DFT results

| Formula | Symmetry | Case | Functional | Remark | Result |
|---|---|---|---|---|---|
| Er2S3 | Pnma | at T = 600 K | r2SCAN meta-GGA | - | median mean free path (MFP) of heat-conducting phonons 11 nm; median group velocity vg of the heat carriers 2.2 km s⁻¹; median relaxation time of heat-carrying phonons 5.0 ps |
| Ag2SiSe3 | P2_1/c | hole carriers | r²SCAN + SOC | The undoped crystal's own electrons and holes change the coefficient by 10 μV/K or more up to 10¹⁸ per cm³ at 900 K, and the second set's often at heavier doping and lower temperature too. Those values hang on the gap, and on giving electrons and holes the same relaxation time. r2SCAN usually makes a gap too narrow. HSE06 gives these bands a gap of 1.68 eV | highest power factor normalised by the relaxation time at 300 K 9.8 ×10¹⁰ W/(m K² s); highest power factor normalised by the relaxation time at 600 K 16 ×10¹⁰ W/(m K² s); highest power factor normalised by the relaxation time at 900 K 17 ×10¹⁰ W/(m K² s) |
| Si5O25P6 | R-3 | CB electrons | HSE06 + SOC | - | Seebeck coefficient at 900 K and a carrier concentration of 1e+18 cm⁻³ -558 μV K⁻¹; Seebeck coefficient at 900 K and a carrier concentration of 1e+19 cm⁻³ -361 μV K⁻¹; Seebeck coefficient at 900 K and a carrier concentration of 1e+20 cm⁻³ -175 μV K⁻¹ |
| Y7LaO12 | C2/c | - | r2SCAN meta-GGA | - | average linear thermal expansion coefficient at 300 K 6.6 ppm/K; mean CLTE, 300 K to 1000 K 7.7 ppm/K; fully quasi-harmonic thermal expansion coefficient at 300 K 6.8 ppm/K; average Gruneisen parameter at 300 K 1.28; thermal pressure coefficient at 300 K 2.8 MPa/K; zero-point volume expansion 0.60 % of volume |